{"compound": "V₂MoCr", "space_group": "F4̄3m", "method": "HSE12s", "remark": "without LO-TO splitting", "highest-frequency Γ mode without LO–TO splitting [cm-1]": 334}
{"compound": "TiCu₃", "space_group": "Pm3̄m", "method": "MACE-MPA-0 (machine-learned potential)", "remark": "without LO-TO splitting", "highest-frequency Γ mode without LO–TO splitting [cm-1]": 214}
{"compound": "Mg₃SeS₂", "space_group": "Cmcm", "method": "DFT-PBEsol", "V/N [Å3/atom]": 18}
{"compound": "Hf2Ge", "space_group": "I4/mcm", "method": "rev-vdW-DF2", "density of electronic states g(E) within roughly 0.2 eV on either side of the Fermi level [states/eV per atom]": 0.381}
{"compound": "AgCuCdSiTe₄", "space_group": "I4̄", "system": "(110) plane strained biaxially by -1%", "method": "r2SCAN+SOC", "elastic strain energy [meV per atom]": 1.497, "⟨σ∥⟩ (tension positive) [GPa]": -0.814}
{"compound": "Ti₆IrBi", "space_group": "Pm3̄", "system": "(001) plane strained biaxially by +1.5%, remaining dimensions unchanged", "method": "PET-OMat-S (machine-learned potential)", "elastic strain energy [meV per atom]": 7.231, "⟨σ∥⟩ (tension positive) [GPa]": 4.330}
{"compound": "In₂GaTe₂Se", "space_group": "P3̄m1", "system": "(112̄0) plane strained biaxially by -1.5%", "method": "DFT-PBEsol", "dimensionless electron–phonon coupling λel-ph": 0.722, "mean free path le of conduction electrons at 300 K [nm]": 5.409}
{"compound": "CaRhN", "space_group": "P42/mmc", "method": "SCAN+rVV10", "V/N [Å3/atom]": 16}
{"compound": "HfMo₃C₄", "space_group": "Cmmm", "system": "keeping the HfTa₃C₄ lattice", "method": "r2SCAN+D3(BJ)", "density of electronic states g(E) within roughly 0.2 eV on either side of the Fermi level [states/eV per atom]": 0.559}
{"compound": "BaCaBeN₂", "space_group": "Cmcm", "method": "DFT-HSE06", "E_form [eV per atom]": -0.7}
{"compound": "CsHS", "space_group": "P2₁/m", "method": "PET-OMat-S+D3(BJ) (machine-learned potential)", "V/N [Å3/atom]": 30}
{"compound": "Sc₂TeSe₃", "space_group": "P1", "system": "(010) plane strained biaxially by -4.5%", "method": "PET-OMat-S (machine-learned potential)", "remark": "without LO-TO splitting", "highest-frequency Γ mode without LO–TO splitting [cm-1]": 283}
{"compound": "CoPtBr6", "space_group": "R-3", "method": "vdW-DF-cx", "net spin moment [μB/atom]": 0.4}
{"compound": "SrNb2O6", "space_group": "C2/m", "expt.": "SrNb2O6 (P21/c): static permittivity 20.1 (ceramic, at 6.5 GHz)", "method": "DFT-PBEsol", "static dielectric constant ε0": 16}
{"compound": "Zr₄NiPd", "space_group": "P4/mmm", "method": "DFT-r2SCAN", "density ρ [g/cm3]": 7.614, "average nearest-neighbor distance ⟨dNN⟩ [Å]": 2.848, "unit cell dimension a [Å]": 3.274, "c lattice constant [Å]": 10.79, "⟨dNN⟩ (Ni site, 8-fold coordination) [Å]": 2.801}
{"compound": "L12 TiIr3", "space_group": "Pm-3m", "system": "+2% biaxial strain in the (111) plane", "method": "WC", "density of electronic states g(E) within roughly 0.2 eV on either side of the Fermi level [states/eV per atom]": 0.729, "average band velocity magnitude at EF [10⁵ m/s]": 4.598}